Simulation summary

Rb8At3Br4 (space group C2/m, No. 12); hybrid DFT (HSE06); calculated band gap 0.00 eV
Ra2ZrSe4 (space group I4/mmm, No. 139); r2SCAN+rVV10; mean Bader basin volume (Ra) 32.9 Å³; mean Bader basin volume (Zr) 12.9 Å³; mean Bader basin volume (Se) 37.1 Å³